Crystal & Case & Method & Remark & Reaction threshold energy from thermochemistry at 0 K [eV] \\
\hline
gas-phase dissociative ionization e⁻ + TiCl4(NCMe) → TiCl3(NCMe) + Cl⁺ + 2 e⁻ & NCMe: acetonitrile & B2GP-PLYP-D3(BJ)//ωB97X-D3(BJ) & not checked against measurements & 16.20 \\
gas-phase dissociative ionization e⁻ + Ir(hfac)(cod) → Ir(cod)⁺ + hfac + 2 e⁻ & cod: 1,5-cyclooctadiene, hfac: hexafluoroacetylacetonato & r2SCAN-D4//ωB97X-D3(BJ) & not checked against measurements & 11.30 \\
dissociative electron capture by GeH(SiH$_3$) in the gas phase giving GeH + SiH$_3$⁻ & - & r2SCAN-D4//ωB97X-D3(BJ) & not checked against measurements & 1.04 \\
electron-induced dipolar dissociation of gaseous HfO(OH)$_2$ into O⁻ and Hf(OH)$_2$⁺ & - & CCSD(T)//ωB97X-D3(BJ) & not checked against measurements & 12.13 \\
gas-phase dissociative ionization e⁻ + SnF4(NHMe2) → SnF4⁺ + HNMe2 + 2 e⁻ & - & ωB97M-V//ωB97X-D3(BJ) & not checked against measurements & 15.47 \\
dissociative attachment of a free electron to SnF$_3$Cl (gas phase, products SnF$_3$⁻ and Cl) & - & ωB97M-V//ωB97X-D3(BJ) & not checked against measurements & -0.59 \\
gas-phase dissociative electron attachment e⁻ + TeH(NEtMe) → TeH + NEtMe⁻ & - & CCSD(T)//ωB97X-D3(BJ) & not checked against measurements & 1.06 \\
electron-attachment-induced NSi$_2$H$_6$ loss from gas-phase TiCl$_3$(NSi$_2$H$_6$) giving TiCl$_3$⁻ & - & r2SCAN-D4//ωB97X-D3(BJ) & not checked against measurements & 1.98 \\
dissociative attachment of a free electron to MoCl$_3$ (gas phase, products MoCl$_2$⁻ and Cl) & - & ωB97M-V//ωB97X-D3(BJ) & not checked against measurements & 1.58 \\
the gas-phase dissociative electron attachment e⁻ + InEt2Cl → InEt2⁻ + Cl & - & ωB97M-V//ωB97X-D3(BJ) & not checked against measurements & 3.11 \\
the gas-phase dissociative electron attachment e⁻ + GeH2(OH2) → GeH(OH2) + H⁻ & - & r2SCAN-D4//ωB97X-D3(BJ) & not checked against measurements & 2.24 \\
NH⁺ + Cl + 2e⁻ channel in electron ionization of gaseous NHCl & - & CCSD(T)//ωB97X-D3(BJ) & not checked against measurements; a ground state's spin is unsure; spin-contaminated & 16.06 \\
gas-phase ion-pair formation e⁻ + TiCl(OEt) → TiCl⁻ + OEt⁺ (rearranged) + e⁻ & - & r2SCAN-D4//ωB97X-D3(BJ) & not checked against measurements & 10.22 \\
dissociative attachment process e + WH$_4$ → H⁻ + WH$_3$ in the gas phase & - & B2GP-PLYP-D3(BJ)//ωB97X-D3(BJ) & not checked against measurements & 2.38 \\
gas-phase dissociative electron attachment e⁻ + WPhCl5 → WPhCl4⁻ + Cl & - & ωB97M-V//ωB97X-D3(BJ) & not checked against measurements; far from the other functionals & -1.60 \\
gas-phase dissociative ionization e⁻ + ZnEt2(AsH3) → ZnEt(AsH3) + C2H5⁺ + 2 e⁻ & - & B2GP-PLYP-D3(BJ)//ωB97X-D3(BJ) & not checked against measurements & 10.88 \\